compound  case  method  lowest Wiberg bond order from Mo to the ligand's phenolic O  highest Wiberg bond order from Mo to the ligand's phenolic O  min. Wiberg BO for Mo–O(oxo)  maximum Mo–O(oxo) Wiberg bond index (WBI)  Mo–OH Wiberg bond index  Mo–O(water) Wiberg bond order
[MoO2(C6H4O2)(OH)(H2O)]⁻ dissolved in water  distorted octahedral, singlet, ligand bound by 2 phenolic O; ligand, in any protonation state: catecholate  ωB97M-V/SMD//B3LYP-D4 with no outer waters  0.43  0.61  1.64  1.65  0.74  0.11